DFT results

PBEsol on HSE06 geometries gives a substitutional yttrium impurity at the tin site (YSn) in tetragonal rutile SnO$_{2}$ (charge 0, spin 1/2, about Cs symmetry, nucleus: Sn with 6 O at 2.06 to 2.08 Å, 4.74 Å from the atom with the most spin, mean of 2 alike) (remark: the isotropic part lacks core polarization) an a$_{iso}$(¹¹⁹Sn) of 27.8 MHz and an axial component b of the tin-119 hyperfine tensor (A∥ = A$_{iso}$ + 2b) of -0.22 MHz.
DD-RSH-CAM gives Cd on Al's site in Al8SbAs7 in F-43m (an ordered alloy, on the 16e site with 3 As + 1 Sb neighbours at a mean 2.49 Å) (remark: this method missed its lab check on levels) a zero-phonon line for electron capture in charge state 0 of 0.95 eV, a d$_{FC}$ (electron capture, initial charge state 0) of 0.19 eV, an average phonon energy ⟨ħω⟩ for electron trapping at a defect of charge 0 of 35 meV, a lower bound on the electron–phonon coupling strength (Huang–Rhys S) for electron capture at defect charge 0 of 5.5, a classical barrier for nonradiative electron capture in the 0 charge state of 0.75 eV and an E$_{em}$ (radiative e⁻ capture, initial charge 0) of 0.76 eV.
r2SCAN-D4//ωB97X-D3(BJ) predicts that the gas-phase dissociative electron attachment e⁻ + GeMe3(dmp) → GeMe2(dmp) + CH3⁻ (dmp: 3-dimethylaminopropyl) (remark: not checked against measurements) has a 0 K thermochemical limit for the reaction of 3.23 eV.
DFT (r2SCAN) predicts that the vacancy–sulfur complex (VGa–SN) in wurtzite GaN in P6$_{3}$mc (lowest-energy structure taken separately for each charge) (remark: the spin is unsure; not checked against measurements) has a lowest principal value of the elastic dipole tensor for q = +1, E$_{F}$ = E$_{VBM}$ (positive = expansive) of 5.7 eV, a second-largest principal value of the elastic dipole tensor P$_{ij}$ at q = +1 with the Fermi level at the valence band edge (positive sign for expansion) of 15.4 eV and a P$_{max}$(q = +1, E$_{F}$ = E$_{VBM}$), largest eigenvalue of the elastic dipole tensor (positive = expansion) of 15.4 eV.
ωB97M-V/C-PCM//B3LYP-D4 predicts that the aqueous cleavage of the Ge-O bond of Ge(OH)F2-OSiH3 (a cluster model of SiGe's oxide) by H2O2 (keeping its O-O bond) (3 further explicit waters, etchant at 1 mol/L, associative path) (remark: this method missed its lab check; no saddle was found, so a constrained structure stands in for it; in ωB97M-V/SMD it lies below a neighboring minimum, so is no barrier from that side) has a ΔG‡(TS1) vs. separated reactants (Ge–O formation, 25 °C) of 21.0 kJ/mol.
rev-vdW-DF2 predicts that 1L-GaSe on polar 1L-In$_{2}$Te$_{3}$ (α-In$_{2}$Se$_{3}$ type) (2×2/√3×√3 interface, twist θ = 30°, polar sheet strained to commensurability, its P toward GaSe, contact on its CN = 4 side) (remark: not checked against measurements) has a calculated bandgap of 0.5 eV.
harmonic transition-state theory on RPBE//rev-vdW-DF2 predicts that the surface reaction PtF(ads) → Pt(ads) + F(ads) on Pt(111) has a log₁₀ of the forward rate constant k$_{f}$ (s⁻¹) at 200 °C of -1.8, a log₁₀ of the forward rate constant k$_{f}$ (s⁻¹) at 300 °C of 0.7, a log₁₀ of the forward rate constant k$_{f}$ (s⁻¹) at 400 °C of 2.4 and a log10 k$_{b}$ (s⁻¹ per site, unit coverages) at 300 °C of 10.3.
DD-r2SCAN predicts that As on Si's site next to interstitial Cl in diamond cubic Si in Fd-3m (net spin 0 μB at charge +2 and 1 μB at charge +1) (remark: one charge is never the lowest (negative U); the pair isn't bound at some charges; such values missed their lab check) has a spectral width of the emission at T = 0 K (e⁻ capture, initial q = +2) of 0.11 eV and a PL band width W(0 K) for hole capture by the +1 state of 0.19 eV.
DFT (r2SCAN) predicts that an As dangling bond (backed by one Al, one Ga and one In) near the interface of Al$_{2}$O$_{3}$ on As-terminated In$_{0.5}$Ga$_{0.5}$As(001) (1.1 Å into the In0.5Ga0.5As from interface 1, the upper As-terminated (001) face of In0.5Ga0.5As against Al2O3, total charge 0, reaction: among the atoms of As-H + HF, a step that breaks As-H, Al-O and F-H and forms As-As, O-Al, O-Al, Al-O, Al-O and H-H) (remark: one path at one site in one model; a more direct path may be much lower; an end point may not be fully relaxed; may include a change elsewhere in the stack; only H's modes are counted, with one too many at the saddle; not checked against measurements) has a zero-point energy correction to the forward activation energy, with hydrogen of -0.091 eV, a change in forward barrier height due to zero-point energy, deuterated of -0.064 eV, a ZPE correction to the reverse activation energy (H) of -0.051 eV, a change in reverse barrier height due to zero-point energy, D case of -0.036 eV, a reaction-energy shift from zero-point motion for ¹H of -0.040 eV and a ΔZPE of reaction for D of -0.028 eV.
hybrid DFT (HSE06) gives N migration by the interstitial mechanism in cubic Sc2O3 in Ia-3 (path: the lowest for long-range travel, charge +3) (remark: a rival form or path lies close; not checked against measurements) a ΔV$_{m}$ (> 0 if the migration barrier rises under compression) of -2.7 Å³, a dE_m/dε for in-plane biaxial strain, (001) plane (ε > 0 in tension, min. over orientations) of 22 meV/%, a strain derivative of the migration barrier for biaxial strain in the (001) plane (tensile positive), maximum over orientations of 46 meV/%, a (∂E$_{m}$/∂ε)_min over orientations, uniaxial stress along [110], tension positive of -40 meV/% and an upper limit over orientations of the slope of hopping barrier versus tensile strain, uniaxial loading along [110] of 67 meV/%.
r2SCAN+rVV10 gives the band of the rock of CH3 bonded to N (the 3rd highest in wavenumber of 4 such; one mode per cell) at the reacting site after the step SiMe3(NMe2) → SiMe3* + NMe2* on uncovered (111) face of gold (lateral cell size 1.2 nm²) (remark: not checked against measurements; the real surface's full reconstruction is left out; the product may have lower forms) an infrared band strength per cell for out-of-plane polarisation of 0.0 km/mol.
r2SCAN+rVV10 gives a shorted capacitor of tetragonal (P4mm) PbTiO3 (001) between Co-ended CoAl(001) electrodes (16 cation planes thick, ending in TiO2 below and PbO above, CsCl-type CoAl strained to fit the film, abrupt single-domain model, polarized away from the top interface, planes counted from the interface that the polarization points away from) (remark: not checked against measurements) a layer-projected DOS at the Fermi energy, cation layer 1 of 0.094 per eV per cation, a layer-projected DOS at the Fermi energy, cation layer 2 of 0.050 per eV per cation, a layer-projected DOS at the Fermi energy, cation layer 3 of 0.0042 per eV per cation, a layer-projected DOS at the Fermi energy, cation layer 4 of 0.0019 per eV per cation, a layer-projected DOS at the Fermi energy, cation layer 5 of 0.00019 per eV per cation and a layer-projected DOS at the Fermi energy, cation layer 6 of 0.00015 per eV per cation.